Ta5Ag [C2/m]; r²SCAN; average distance from the Ag site to its 14 nearest neighbors 3.060 Å